LuVO₄ (110) (I4₁/amd)/Y₆WO₁₂ (011̄2) (R3̄)
functional: r2SCAN+rVV10
work of separation per unit area: 2.03 J/m²
minimum interfacial distance: 2.11 Å
interface dipole: 2.82 eV

InP (110) (F4̄3m)/B (112̄0) (R3̄m)
functional: r2SCAN+rVV10
work of separation per unit area: 2.13 J/m²
minimum interfacial distance: 1.92 Å
interface dipole: 0.452 eV

junction between β-Ga₂O₃ and β-AlInₓGa₁₋ₓO₃ (x = 0.5), (010) orientation, at the in-plane lattice constant of β-Al₀.₇₅Ga₁.₂₅O₃
functional: a dielectric-dependent hybrid with spin–orbit coupling
CBM of β-AlIn₀.₅Ga₀.₅O₃ relative to β-Ga₂O₃: -0.0548 eV
theoretical band gap of β-Ga₂O₃: 5.20 eV
theoretical band gap of β-AlIn₀.₅Ga₀.₅O₃: 5.19 eV

P6/mmm YCu5(0001) on P63mc CdS(0001)A, fit 2
functional: r2SCAN+rVV10 with HSE06 band edges
remark: this method failed a lab check: a barrier's change between two metals on one substrate
n-type Schottky barrier height: 0.499 eV
p-type Schottky barrier height: 1.69 eV

MgO (100) (Fm3̄m)/MoO₃ (100) (Pnma)
functional: r2SCAN+rVV10
work of separation per unit area: 0.306 J/m²
minimum interfacial distance: 2.33 Å
interface dipole: -1.32 eV

Fm-3m KCl(100) on P42/mnm TiO2(100)
functional: r2SCAN+rVV10 with HSE06 band edges
VBM of KCl relative to TiO₂: 0.416 eV
CBM of KCl relative to TiO₂: 3.63 eV

ZnTe (100) (F4̄3m)/BaMg₂P₂ (101̄1) (P3̄m1)
functional: r2SCAN+rVV10
work of separation per unit area: 0.847 J/m²
minimum interfacial distance: 2.35 Å
interface dipole: 1.47 eV

Mg₂NF (101) (I4₁/amd)/OsAs₂ (010) (Pnnm), coincidence cell 2
functional: r2SCAN+rVV10
work of separation per unit area: 0.705 J/m²
minimum interfacial distance: 1.90 Å
interface dipole: -2.08 eV

SrBi₂O₄ (100) (C2/m)/RbNdS₂ (101̄4) (R3̄m)
functional: r2SCAN+rVV10
work of separation per unit area: 0.397 J/m²
minimum interfacial distance: 2.59 Å
interface dipole: -0.187 eV

ordered Ta₀.₅Nb₀.₅Al₃ (P4/mmm, #123)
functional: DFT (r2SCAN)
bulk modulus B: 140 GPa

Al (111) (Fm3̄m)/GaS (0001) (P6₃/mmc)
functional: r2SCAN+rVV10
minimum interfacial distance: 3.16 Å
interface dipole: -0.0825 eV

Au (111) (Fm3̄m)/MgTe (101̄0) (P6₃mc)
functional: r2SCAN+rVV10
minimum interfacial distance: 2.66 Å
interface dipole: 0.317 eV